Calculated properties

Compound, Case, Method, Remark, net Bader charge of the phosphorus atom under attack [e], Bader atomic charge of O in the double bond [e]
phosphosilicate glass with one P to eight Si (modelled as Si32P4O74), "reaction P=O + HF → P(F)-OH of one molecule with one P=O bond, at one 1.45 Å bond picked as typical, with the attacked P bonded to O at 1.45, O at 1.55, O at 1.55 and O at 1.59 Å, and the double bond's O to 1 P, before the molecule comes", r2SCAN+rVV10, the glass is a bond-switching model, 3.78, -1.48